First-principles data

transition-state theory on r2SCAN+rVV10 run on bare TiN(100), reaction C2H5* → C2H4 + H* at a full inhibitor layer of iodoethane (bound by EtI → C2H5* + I*; 1.7 per nm²), 1.78 nm² cell (remark: this method missed its lab check on layers' densities and losses) finished: k_B T² d ln k_fwd/dT at 250 °C = 1.24 eV, logarithmic forward prefactor log10(ν_f/s⁻¹) at 250 °C = 13.2, log10 of the forward reaction rate constant in s⁻¹, T = 250 °C = 1.2, log10 of the back-reaction rate constant in s⁻¹ at 250 °C = 8.9, Arrhenius-form activation energy for release of the gaseous product from the surface at 250 °C = 0.70 eV, log10(A_des / s⁻¹) for the gaseous product at 250 °C = 15.7
transition-state theory on rev-vdW-DF2//r2SCAN+rVV10 run on OH-terminated hexagonal La2O3(0001) at a coverage of 10.0 OH nm⁻², reaction C6H6N* + H* → aniline at a full inhibitor layer of aniline (bound by aniline + OH* → C6H6N* + H2O; 3.3 per nm²), 1.20 nm² cell (remark: r2SCAN+rVV10 missed its lab check on layers' densities and losses; the slab has a lower form; the surface has many forms, and lower ones may exist) finished: k_B T² d ln k_fwd/dT at 250 °C = 0.60 eV, log10 of the forward reaction rate constant in s⁻¹, T = 250 °C = 7.5, log10 of the back-reaction rate constant in s⁻¹ at 250 °C = 11.3
transition-state theory on rev-vdW-DF2//r2SCAN+rVV10 run on pristine Cu(111), reaction C5H9O2* → C4H9* + CO2 at a full inhibitor layer of pivalic acid (bound by tBuCOOH → C5H9O2* + ½ H2; 3.4 per nm²), 1.48 nm² cell (remark: r2SCAN+rVV10 missed its lab check on layers' densities and losses; with estimated vibrations) finished: k_B T² d ln k_fwd/dT at 250 °C = 2.73 eV, log10 of the forward reaction rate constant in s⁻¹, T = 250 °C = -13.2
transition-state theory on rev-vdW-DF2//r2SCAN+rVV10 run on bare Mo(110), reaction C5H15N2Si* → CH3* + C4H12N2Si* at a full inhibitor layer of tris(dimethylamino)(methyl)silane (bound by SiMe(NMe2)3 → SiC5H15N2* + C2H6N*; 1.3 per nm²), 1.54 nm² cell (remark: r2SCAN+rVV10 missed its lab check on layers' densities and losses; a higher saddle may lie on the way; with estimated vibrations) finished: k_B T² d ln k_fwd/dT at 250 °C = 0.75 eV, log10 of the forward reaction rate constant in s⁻¹, T = 250 °C = 5.4, log10 of the one-way (forward) rate per site in s⁻¹ at 250 °C, with no reverse reaction = 5.4
transition-state theory on HSE06-D3(BJ)//r2SCAN+rVV10 run on amorphous Al2O3 film surface with an areal OH density of 7.2/nm², reaction C8H11O3Si* + H* → C8H12O3Si at a full inhibitor layer of trimethoxy(phenyl)silane (bound by SiPh(OMe)3 + H* → SiC8H11O2* + CH4O; 1.8 per nm²), 1.11 nm² cell (remark: r2SCAN+rVV10 missed its lab check on layers' densities and losses; one patch of a glass that a learned potential made; the slab has a lower form) finished: k_B T² d ln k_fwd/dT at 250 °C = 0.59 eV, log10 of the forward reaction rate constant in s⁻¹, T = 250 °C = 7.3, log10 of the back-reaction rate constant in s⁻¹ at 250 °C = 12.8, Arrhenius-form activation energy for release of the gaseous product from the surface at 250 °C = 1.46 eV, log10(k_des/s⁻¹) of the gaseous product at 250 °C = 6.1
transition-state theory on optB88-vdW//r2SCAN+rVV10 run on (0001) surface of wurtzite CoO bearing 5.7 bridging OH groups per square nanometre, representing cobalt native oxide, reaction C4H12NOSi* + H* → C4H13NOSi at a full inhibitor layer of bis(dimethylamino)dimethylsilane (bound by SiMe2(NMe2)2 + H* → SiC4H12N* + C2H7N; 2.8 per nm²), 1.40 nm² cell (remark: r2SCAN+rVV10 missed its lab check on layers' densities and losses; the saddle may be that of another motion; this method nearly closes the oxide's gap) finished: k_B T² d ln k_fwd/dT at 250 °C = 1.34 eV, log10 of the forward reaction rate constant in s⁻¹, T = 250 °C = 0.9, log10 of the back-reaction rate constant in s⁻¹ at 250 °C = 11.0
transition-state theory on r2SCAN+rVV10 run on clean TiSi2(001) with the C54 structure, reaction C2H5O* → C2H4 + OH* at a full inhibitor layer of ethanol (bound by EtOH → C2H5O* + H*; 5.1 per nm²), 1.57 nm² cell (remark: this method missed its lab check on layers' densities and losses; a lower path may exist; the slab has a lower form) finished: k_B T² d ln k_fwd/dT at 250 °C = 1.48 eV, logarithmic forward prefactor log10(ν_f/s⁻¹) at 250 °C = 12.8, log10 of the forward reaction rate constant in s⁻¹, T = 250 °C = -1.4, log10 of the back-reaction rate constant in s⁻¹ at 250 °C = 4.6
transition-state theory on r2SCAN+rVV10 run on amorphous HfO2 film surface with an areal OH density of 6.7/nm², reaction C6H4N3* + H* → benzotriazole at a full inhibitor layer of benzotriazole (bound by benzotriazole + OH* → C6H4N3* + H2O; 4.2 per nm²), 1.19 nm² cell (remark: this method missed its lab check on layers' densities and losses; one patch of a glass that a learned potential made) finished: k_B T² d ln k_fwd/dT at 250 °C = 0.31 eV, logarithmic forward prefactor log10(ν_f/s⁻¹) at 250 °C = 12.4, log10 of the forward reaction rate constant in s⁻¹, T = 250 °C = 9.4, log10 of the back-reaction rate constant in s⁻¹ at 250 °C = 11.6, Arrhenius-form activation energy for release of the gaseous product from the surface at 250 °C = 0.92 eV, log10(A_des / s⁻¹) for the gaseous product at 250 °C = 17.4
transition-state theory on optB88-vdW//r2SCAN+rVV10 run on bare Ru(0001), reaction C2H5S* → C2H5* + S* at a full inhibitor layer of diethyl sulfide (bound by Et2S → C2H5S* + C2H5*; 2.5 per nm²), 1.57 nm² cell (remark: r2SCAN+rVV10 missed its lab check on layers' densities and losses; with estimated vibrations) finished: k_B T² d ln k_fwd/dT at 250 °C = 0.48 eV, log10 of the forward reaction rate constant in s⁻¹, T = 250 °C = 8.7, log10 of the one-way (forward) rate per site in s⁻¹ at 250 °C, with no reverse reaction = 8.7
transition-state theory on rev-vdW-DF2//r2SCAN+rVV10 run on bare W(110), reaction C2H5S2* → C2H5S* + S* at a full inhibitor layer of 1,2-ethanedithiol (bound by ethanedithiol → C2H5S2* + ½ H2; 3.4 per nm²), 1.48 nm² cell (remark: r2SCAN+rVV10 missed its lab check on layers' densities and losses; with estimated vibrations) finished: k_B T² d ln k_fwd/dT at 250 °C = 0.18 eV, log10 of the forward reaction rate constant in s⁻¹, T = 250 °C = 11.4, log10 of the one-way (forward) rate per site in s⁻¹ at 250 °C, with no reverse reaction = 11.3
transition-state theory on ωB97M-V//r2SCAN+rVV10 run on amorphous Si3N4 with surface densities of 4.3 NH2 and 4.3 NH per nm², reaction C8H18O3P* + H* → C8H18 + HO3P* at a full inhibitor layer of octylphosphonic acid (bound by OctPO3H2 + NH2* → PC8H18O3* + NH3; 4.3 per nm²), 1.16 nm² cell (remark: r2SCAN+rVV10 missed its lab check on layers' densities and losses; its edge-sharing tetrahedra may be unusually reactive; one patch of a glass that a learned potential made; the slab has a lower form) finished: k_B T² d ln k_fwd/dT at 250 °C = 2.88 eV, log10 of the forward reaction rate constant in s⁻¹, T = 250 °C = -14.1
transition-state theory on rev-vdW-DF2//r2SCAN+rVV10 run on bare Co(0001), reaction C2H5O* → C2H4O + H* at a full inhibitor layer of ethanol (bound by EtOH → C2H5O* + ½ H2; 5.4 per nm²), 1.47 nm² cell (remark: r2SCAN+rVV10 missed its lab check on layers' densities and losses) finished: k_B T² d ln k_fwd/dT at 250 °C = 0.82 eV, log10 of the forward reaction rate constant in s⁻¹, T = 250 °C = 5.2, log10 of the back-reaction rate constant in s⁻¹ at 250 °C = 11.0
transition-state theory on optB88-vdW//r2SCAN+rVV10 run on model ruthenium native oxide, disordered RuO2 on Ru(0001), OH density 3.8 per nm², reaction C5H7O2* + H* → Hacac at a full inhibitor layer of acetylacetone (enol) (bound by Hacac + OH* → C5H7O2* + H2O; 2.5 per nm²), 1.57 nm² cell (remark: r2SCAN+rVV10 missed its lab check on layers' densities and losses; a higher saddle may lie on the way; a structure isn't fully relaxed; its electronic state is in doubt; one patch of a glass that a learned potential made; other bonds change too) finished: k_B T² d ln k_fwd/dT at 250 °C = 2.26 eV, log10 of the forward reaction rate constant in s⁻¹, T = 250 °C = -7.5, log10 of the back-reaction rate constant in s⁻¹ at 250 °C = 10.0
transition-state theory on ωB97M-V//r2SCAN+rVV10 run on amorphous SiO2 film surface with an areal OH density of 4.1/nm², reaction C7H5O2* + H* → PhCOOH at a full inhibitor layer of benzoic acid (bound by PhCOOH + OH* → C7H5O2* + H2O; 3.4 per nm²), 1.45 nm² cell (remark: r2SCAN+rVV10 missed its lab check on layers' densities and losses; an unconfirmed saddle; one patch of a glass that a learned potential made; the slab has a lower form; with estimated vibrations) finished: k_B T² d ln k_fwd/dT at 250 °C = 0.86 eV, log10 of the forward reaction rate constant in s⁻¹, T = 250 °C = 5.1, log10 of the back-reaction rate constant in s⁻¹ at 250 °C = 11.7
transition-state theory on r2SCAN+rVV10 run on model native oxide of Mo: a-MoO3, 4.1 OH nm⁻², reaction C4H12NOSi* + H* → C4H13NOSi at a full inhibitor layer of bis(dimethylamino)dimethylsilane (bound by SiMe2(NMe2)2 + H* → SiC4H12N* + C2H7N; 2.0 per nm²), 1.46 nm² cell (remark: this method missed its lab check on layers' densities and losses; one patch of a glass that a learned potential made) finished: k_B T² d ln k_fwd/dT at 250 °C = 1.56 eV, logarithmic forward prefactor log10(ν_f/s⁻¹) at 250 °C = 13.3, log10 of the forward reaction rate constant in s⁻¹, T = 250 °C = -1.7
transition-state theory on r2SCAN+rVV10 run on amorphous WO3 with 4.1 × 10¹⁴ OH/cm² (model of W native oxide), reaction C4H10O3P* + H* → BuPO3H2 at a full inhibitor layer of butylphosphonic acid (bound by BuPO3H2 + OH* → PC4H10O3* + H2O; 1.4 per nm²), 1.46 nm² cell (remark: this method missed its lab check on layers' densities and losses; one patch of a glass that a learned potential made; the reference surface relaxed to a lower form) finished: k_B T² d ln k_fwd/dT at 250 °C = 0.08 eV, logarithmic forward prefactor log10(ν_f/s⁻¹) at 250 °C = 12.9, log10 of the forward reaction rate constant in s⁻¹, T = 250 °C = 12.2, Arrhenius-form activation energy for release of the gaseous product from the surface at 250 °C = 2.41 eV, log10(A_des / s⁻¹) for the gaseous product at 250 °C = 21.1, log10(k_des/s⁻¹) of the gaseous product at 250 °C = -2.1
transition-state theory on r2SCAN+rVV10 run on pristine Ir(111), reaction C4H9S* → C4H8 + SH* at a full inhibitor layer of butanethiol (bound by BuSH → C4H9S* + ½ H2; 5.7 per nm²), 1.59 nm² cell (remark: this method missed its lab check on layers' densities and losses; a structure isn't fully relaxed; with estimated vibrations) finished: k_B T² d ln k_fwd/dT at 250 °C = 1.51 eV, logarithmic forward prefactor log10(ν_f/s⁻¹) at 250 °C = 13.2, log10 of the forward reaction rate constant in s⁻¹, T = 250 °C = -1.4, log10 of the back-reaction rate constant in s⁻¹ at 250 °C = 7.1